Computed values

- Ge_3≡Ge• + O near the GeO2/Ge(001) interface, 1.4 Å from interface 2 on the Ge side: HSE06 (remark: one site in one model; the site was built around H, so may be tight; a lower structure may be missing; the passivant also bonds to other atoms; not checked against measurements) ΔE_pass (molecular O2 reference, EF at Ge midgap, negative if exothermic) -1.89 eV, reaction energy of passivation by H2O with H2 released (negative if exothermic), EF at mid-gap of Ge 0.73 eV